Within HSE06, rhodium substituting for calcium (Rh(Ca)) in calcium difluoride (CaF₂) (Fm3̄m) (remark: less sure for a partly filled d or f shell; the host's gap may be too narrow) is found to have a (2−/−) charge transition level above the VBM of 8.26 eV, a (2−/−) charge transition level below the CBM of 1.19 eV, a (3−/2−) charge transition level above the VBM of 8.65 eV and a (3−/2−) charge transition level below the CBM of 0.79 eV.

the reaction Ti(N(CH3)2)2Cl2* → Ti(CH3NCH2)(N(CH3)2)Cl2* + H* on Al-terminated γ-TiAl(110) precovered with 17.5 Al per nm² (surface cell area 1.37 nm²) was studied in harmonic transition-state theory on optB88-vdW//rev-vdW-DF2 (remark: the same calculation in rev-vdW-DF2 missed its lab check on clean surfaces' barriers; the barrier may be too high, as the path starts above the reactants' lowest state; the barrier may be too low, as DFT didn't follow the whole path; may be too fast, as any rise to the separated fragments isn't counted), where its base-10 logarithm of the forward reaction rate constant in s⁻¹ at 200 °C equals 5.9, its base-10 logarithm of the forward reaction rate constant in s⁻¹ at 300 °C equals 7.2, its base-10 logarithm of the forward reaction rate constant in s⁻¹ at 400 °C equals 8.1 and its log10 of the reaction probability per incident gas molecule at 300 °C equals -0.8.

The reaction 1/2 O2(g) → O(surface) on rearranged bare-surface C54-TiSi₂(001) with 15.3 O atoms per nm² adsorbed (1.57 nm² surface cell) was studied in RPBE//r2SCAN+rVV10 (remark: not checked against measurements; a rebuilt layer, which a real surface needn't reach), where its mean ΔE_rxn from zero up to this coverage equals -3.63 eV and its ΔEr averaged over the coverage interval starting at 11.5 nm⁻² and ending at this coverage equals -3.94 eV.

The band of the Ga-O stretch of O bonded to Ga and Mo (mixed with the skeletal bend at Mo bonded to Cl and three O; one mode per cell) at the reacting site after the step O-H* + MoO2Cl2 → O-MoO2Cl* + HCl on (110) surface of GaAs with one OH group bonded to each outermost gallium and one hydrogen atom to each outermost arsenic (cell area 1.4 nm²) was studied in r2SCAN+rVV10 (remark: the product may have lower forms), where its harm. freq. equals 363 cm^-1 and its harmonic wavenumber ν̃ of the deuterated analogue (D instead of H) equals 364 cm^-1.

Within rev-vdW-DF2, the reaction MoH2Cp2* → MoH2(cyclo[CCHCHCHCH])(Cp)* + H* on Mo(110) precovered with 10.3 CO per nm² (surface cell area 1.75 nm²) (remark: this method missed its lab check on clean surfaces' barriers; the barrier may be far too high, as the path may not begin at the reactant's lowest pose) is found to have a transition-state energy relative to that on the clean surface, both referenced to the gas phase of 2.65 eV.

Within harmonic transition-state theory on rev-vdW-DF2, the reaction HfBr* + H* → Hf* + HBr* on Si-terminated HfSi(210) (axes b < c < a) (remark: this method missed its lab check on barriers; no saddle, and the path may rise further) is found to have a log10 of the forward rate coefficient in s⁻¹ per surface site at 200 °C, for unit coverages of the reactants of -13.9, a log10 of the forward rate coefficient in s⁻¹ per surface site at 300 °C, for unit coverages of the reactants of -8.9, a log10 of the forward rate coefficient in s⁻¹ per surface site at 400 °C, for unit coverages of the reactants of -5.4 and a log10 of the reverse rate constant in s⁻¹ at 300 °C, per site at unit coverages of 11.8.

Chromium substituting for zirconium (Cr(Zr)) in monoclinic zirconium(IV) oxide (P2₁/c) (charge -1, spin 3/2, about C1 symmetry, nucleus: Zr with 7 O at 2.05 to 2.27 Å, 3.12 Å from the atom with the most spin) was studied in r2SCAN on HSE06 geometries, where its integrated spin magnetization in the atom's Voronoi volume equals 0.003 electrons.

one In atom on the otherwise adsorbate-free, distorted (100) surface of cubic TaN was studied in transition-state theory on rev-vdW-DF2 (remark: the same calculation in r2SCAN+rVV10 missed its lab check on barriers; a soft, vacancy-free slab, unlike the real crystal), where its adatom hop rate per path along the easy diffusion direction at 25 °C equals 2.6e+07 s⁻¹, its adatom hop rate per path along the easy diffusion direction at 100 °C equals 2.3e+08 s⁻¹, its adatom hop rate per path along the easy diffusion direction at 250 °C equals 2.6e+09 s⁻¹ and its adatom hop rate per path along the easy diffusion direction at 400 °C equals 1e+10 s⁻¹.

the gas-phase protolysis RuF5 + H2O2 → Ru(OOH)F4 + HF was studied in CCSD(T)//ωB97X-D3(BJ) (ωB97X-V for some structures) (remark: the same calculation in ωB97M-V missed its lab check on activation energies; its basis overbinds saddles with such heavy atoms, so the barrier is probably too low), where its transition-state enthalpy relative to the free reactants at 298 K for the quartet pathway equals -9.8 kJ/mol.

Within rev-vdW-DF2, the band of the C-H stretch of CH3 bonded to N (the lower in wavenumber of 2 such; 2 modes per cell) at the reacting site before the step SiMe3* → SiMe2* + Me* (earlier: SiMe3(NMe2) dissociates at its bond to NMe2) on pristine Ir(111) slab (cell area 1.0 nm²) (remark: not checked against measurements) is found to have an IR band intensity per simulation cell (electric field along the surface normal) of 2.3 km/mol.

Within HSE06 ΔSCF on r2SCAN+rVV10 geometries, a Si atom (bonded to 3 H and N) of intact adsorbed trisilylamine on hydroxylated wz-ZnO(0001) (5.6 μ-OH nm⁻²) (at a coverage of 0.92/nm²) (remark: its lab check passed, but had no case like this; the slab has an unscreened polarization field; the slab's own field lowers the top's lines by roughly 0.2 eV against the substrate's; at best metastable, as a reacted form is lower; a bond of the surface opens) is found to have a BE(Si 2p3/2) relative to E_vac of the surface prior to adsorption (single-line experimental calibration) of 104.27 eV.

Within HSE06, tin substituting for antimony (Sn(Sb)) in Al₂SbAs (P4̄m2) (chemically ordered alloy) (remark: a charge may not be stable; not checked against measurements) is found to have a maximum stable charge state, q_max of 1 e.

An O atom (bonded to 1 P at 1.59 Å and 1 Si at 1.60 Å with an angle of 166°; bonded to the added P; 4.0 Å into the amorphous SiO2 from the interface) at a Si dangling bond (backed by three O) with P in place of the Si (charge 0; 4.3 Å into the amorphous SiO2 from the interface) in a stack of Si(110) with an overlayer of SiO₂ was studied in r2SCAN ΔSCF on HSE06 geometries (remark: atoms' shifts narrowly missed their lab check; one small model of the interface), where its O 1s CLS vs. mean BE inside defect-free a-SiO₂ equals -0.19 eV.

Within harmonic transition-state theory on optB88-vdW//rev-vdW-DF2, the elementary step Co(CH₂CHCH₂)(CO)₃* → Co(CH₂CHCH)(CO)₃* + H* on CoSi(100) (Co/Si termination, Cl precoverage 6.4 nm⁻²) (surface cell area 1.56 nm²) (remark: the same calculation in rev-vdW-DF2 missed its lab check on clean surfaces' barriers; the surface itself rearranges; the layer rearranges into a higher form than its reference, and a lower one may exist; the barrier may be too high, as the path starts above the reactants' lowest state; may be too fast, as any rise to the separated fragments isn't counted) is found to have a base-10 logarithm of the forward reaction rate constant in s⁻¹ at 200 °C of 7.8, a base-10 logarithm of the forward reaction rate constant in s⁻¹ at 300 °C of 9.1 and a base-10 logarithm of the forward reaction rate constant in s⁻¹ at 400 °C of 9.9.

initially bare tetragonal SrTiO3(001), SrO-ended, after replacing 7.4 O per nm² by 2 F each (1.21 nm² cell) was studied in r2SCAN+rVV10 (remark: a rebuilt layer, which a real surface needn't reach; from a provisional projection), where its back-bond strength as mean ICOHP before modification, Ti–O bonds that stay intact at surface Ti bonding to 1 added F equals -4.44 eV and its mean ICOHP of the intact Ti–O back bonds after modification, for surface Ti bonded to 1 added F equals -4.73 eV.

Within r²SCAN, a Ga atom (bonded to 4 O; 3.11 Å from the defect) at an O vacancy holding one H (charge -1; as H on metal; the missing O was bonded to 4 Zn; nearest metals Zn at 1.8 Å, Zn at 1.8 Å, Zn at 2.0 Å, Zn at 2.2 Å and Ga at 3.1 Å) in amorphous oxide of Ga and Zn in the atomic ratio 1:2 (remark: not checked against measurements; a learned potential made the glass; it may ionize in a larger cell; metals trap two of the electrons, and in HSE06 such forms are almost never as stable as charge +1; without the cell's charged background, about 0.2 eV higher per unit of positive charge; with the core hole its sign may differ) is found to have an initial-state chemical shift of the Ga 1s binding energy from its mean in the defect-free film of -0.45 eV and a Ga 1s binding energy shift in the initial-state approximation, relative to the same atom without the defect of -0.20 eV.

Within DD-PBE0 on HSE06 geometries, the vacancy-sulfur pair (V(Hf)–S(O)) in monoclinic hafnium(IV) oxide (P2₁/c) (charge -1, spin 1/2, on the O site with 3 Hf at a mean 2.08 Å, about C1 symmetry, nucleus: O with 1 S at 1.61 Å and 2 Hf at 2.12 to 2.32 Å, 1.61 Å from the atom with the most spin) (remark: this charge is never the stable one) is found to have an a_iso(¹⁷O) of -9.61 MHz, a ¹⁷O dipolar hyperfine coupling T (A∥ = a_iso + 2T) of -16.7 MHz, an electric quadrupole interaction constant eQV_zz/h of O-17 of -9.46 MHz and an integrated spin magnetization in the atom's Voronoi volume of 0.096 electrons.

Within RPBE//r2SCAN+rVV10, the clean HfN(100) surface after uptake of 1.2 F atoms/nm² (0.81 nm² surface cell) is found to have a WF of 2.82 eV and a work-function difference, modified minus unmodified surface of 0.60 eV.

Within harmonic transition-state theory on optB88-vdW//rev-vdW-DF2, the reaction Pt(CH2CHCH2)2* → Pt(CH2CHCH2)(CH2CHCH)* + H* on Si-terminated PtSi(011) (axes b < a < c) precovered with 15.8 Si per nm² (1.58 nm² cell) (remark: the same calculation in rev-vdW-DF2 missed its lab check on clean surfaces' barriers; the surface itself rearranges; the layer rearranges into a higher form than its reference, and a lower one may exist; the search may have missed a lower arrangement of the layer; may be too fast, as any rise to the separated fragments isn't counted) is found to have a base-10 logarithm of the forward reaction rate constant in s⁻¹ at 200 °C of -0.2, a base-10 logarithm of the forward reaction rate constant in s⁻¹ at 300 °C of 2.1, a base-10 logarithm of the forward reaction rate constant in s⁻¹ at 400 °C of 3.7 and a log10 of the reaction probability per incident gas molecule at 300 °C of 0.0.

Platinum substituting for bismuth (Pt(Bi)) in paraguanajuatite (dibismuth triselenide) was studied in HSE06 (remark: a further charge may be stable; this method missed its lab check), where its maximum stable charge state, q_max equals 1 e and its q_min (lowest stable charge state) equals -1 e.

The reaction NH3(g) → N(surface) + 3/2 H2(g) on initially bare W(110), after adsorbing 14.2 N per nm² (0.85 nm² cell) was studied in r2SCAN+rVV10 (remark: this method missed its lab check; a rebuilt layer, which a real surface needn't reach), where its mean ΔE_rxn from zero up to this coverage equals -0.51 eV.

Within r2SCAN+rVV10, a w-ZnO(0001) parallel-plate capacitor (IrAl(110) plates, shorted, V = 0) (8 cation planes thick, CsCl-type IrAl strained to fit the film, abrupt single-domain model, at the interface that the polarization points toward) (remark: not checked against measurements; the electrode is strained by up to 6.5%; an electrode reconstructed) is found to have a distance between the film's outermost cation plane and the first electrode plane of 2.34 Å, an out-of-plane buckling of the electrode's atomic layer adjacent to the film of 1.00 Å, an areal charge density σ of the nearer electrode half from Bader analysis of -0.10 e/nm², a mean QTAIM charge of the outermost O atoms in the film of -1.29 e and a Δz_max of the film's O beyond its outermost cations of -0.40 Å.

Within r²SCAN, interstitial H in amorphous InGaZnO4 (cooled at 270 K/ps) (charge +1, as a hydroxyl whose O is bonded to Zn at 1.98 Å, Zn at 1.99 Å, In at 2.13 Å, with the next O 1.47 Å from H) (remark: a learned potential made the glass; this method's wavenumbers just missed their lab check) is found to have an O-H stretching frequency in the harmonic approximation of 2461 cm^-1.

Within HSE06 ΔSCF on r2SCAN+rVV10 geometries, a C atom (in C7H11NZr; bonded to 3 H and N; one of 2 alike) of the adsorbed product of the step O-H* + O-Zr(C5H5)(NMe2)2* → (O)2Zr(C5H5)(NMe2)* + HNMe2 (earlier: ZrCp(NMe2)3 binds at O-H and loses NMe2 as HNMe2) on hexagonal La₂O₃(0001) hydroxylated to 10.0 OH groups/nm² (at a coverage of 0.83/nm²) (remark: not checked against measurements; one of several forms of this termination; the surface is metastable, as it has a lower form; the product may have lower forms; a little less sure, as it converged slowly) is found to have a ΔBE(C 1s) relative to C bound to 3 H and N in CpZr(NMe2)3 vapor of -1.75 eV.